DFT results

MS2 gives Ca₂AuSb in Fm-3m (at the lattice parameters of Ca₂AuBi) a calculated direct gap Eg,dir of 0.189 eV. GW (G0W0 from HSE06) predicts that Na₂SrGeCl₆ in R3 (at the lattice parameters of Ag₂SrGeCl₆) has a calculated direct gap Eg,dir of 6.500 eV.